wurtzite CdS (space group P63mc) by r²SCAN+rVV10 → modulus of rigidity (G) 16 GPa, tensile modulus 44 GPa; vs experiment: shear modulus 15 GPa (hexagonal, polycrystal, 293 K), Young's modulus 42 GPa (hexagonal, 293 K, polycrystal average from single-crystal data)
Pt(100) (Fm-3m) grown on ZnTe(100) (F-43m) by r²SCAN+rVV10 → shortest nearest-neighbor distance across the interface 2.48 Å, interfacial dipole energy -0.0625 eV